Simulation summary

| Compound | Space group | System | Functional | Remark | Result |
|---|---|---|---|---|---|
| the gas-phase dissociation BCl2(SMe)⁻ → BCl2⁻ + SMe | - | - | ωB97M-V//ωB97X-D3(BJ) | not checked against measurements | D(0 K) 3.14 eV |
| two-atom system of uncharged Sb and Xe in free space | - | energetically lowest electronic state obtained | scalar-relativistic r2SCAN | - | E$_{HOMO}$ at R = 0.35 Å -2.45 eV; E$_{HOMO}$ at R = 0.4 Å -3.08 eV; E$_{HOMO}$ at R = 0.45 Å -5.68 eV; E$_{HOMO}$ at R = 0.5 Å -6.20 eV; E$_{HOMO}$ at R = 0.6 Å -4.34 eV; E$_{HOMO}$ at R = 0.7 Å -3.72 eV |
| surface reaction Al(N(CH3)2)Cl2(ads) → AlCl2(ads) + N(CH3)2(ads) on the Al termination of RuAl(100) | - | - | RPBE//rev-vdW-DF2 | this method puts whole depositions too far uphill | reaction energy E$_{rxn}$, non-interacting separate adsorbates 0.94 eV |
| GeAsSe | Pnna, #52 | ruthenium at an interstitial site (Ru$_{\mathrm{i}}$), each chemical potential set to the energy per atom of the pure element | hybrid DFT (HSE06) | a lower state may be missing; the guest may have taken a host atom's site; a hybrid suits this metal reservoir poorly; not checked against measurements | E$_f$(q = -2, E$_F$ = E$_{VBM}$) 5.30 eV |
| Pd$_2$Si | P$\bar{6}$2m, #189 | random distribution of silicon vacancies, 3.2 defects per 100 lattice sites, i.e. 10% of the Si sublattice | DFT-PBEsol | many defects may have changed form on relaxing | minimum interatomic distance r$_{min}$ for Si-Si pairs 3.10 angstrom; smallest separation between any silicon atom and its nearest palladium neighbour 2.32 angstrom; minimum interatomic distance r$_{min}$ for Pd-Pd pairs 2.66 angstrom |
| gaseous MoCp(allyl)⁻ | - | anion of: (allyl)(cyclopentadienyl)molybdenum | ωB97M-V//ωB97X-D3(BJ) | a ground state's spin is unsure | ground state multiplicity M 2 |
| reaction in which H$_2$O$_2$ in water oxidizes the germanium–silicon bond of the SiGe model cluster GeH$_2$(SiH$_3$)-SiH$_3$ | - | with 3 extra explicit solvent waters and 1 molar etchant, an alternative (concerted oxidation) to the lowest-lying pathway found | ωB97M-V/SMD//B3LYP-D4 | this method missed its lab check; ωB97M-V's barriers for Ge and SiGe are far above those from measured etch rates | Gibbs free energy barrier at 25 °C (largest rise from the reactants or any preceding minimum) 141.1 kJ mol⁻¹ |
| WSi$_2$(110)/w-AlN(0001)/WSi$_2$(110) heterostructure under short-circuit boundary conditions | - | 8 cation planes thick, tetragonal WSi2 strained to fit the film, abrupt single-domain model, planes counted from the interface that the polarization points away from | r2SCAN+rVV10 | not checked against measurements; an electrode reconstructed | layer-resolved density of states at E$_F$ for cation layer 7 0.0046 per eV per cation; layer-resolved density of states at E$_F$ for cation layer 8 0.016 per eV per cation |